Mn on Ga's site next to Si on Ga's site in wurtzite GaN [P63mc] (charge +1, spin 2, about Cs symmetry, nucleus: Ga with 4 N at 1.93 to 2.01 Å, 3.13 Å from the atom with the most spin, mean of 2 alike) was studied in HSE06 (remark: the isotropic part lacks core polarization), where its principal ⁶⁹Ga hyperfine value (smallest in size) equals 10.6 MHz, its principal ⁶⁹Ga hyperfine value (middle in size) equals 10.9 MHz and its principal ⁶⁹Ga hyperfine value (largest in size) equals 13.0 MHz.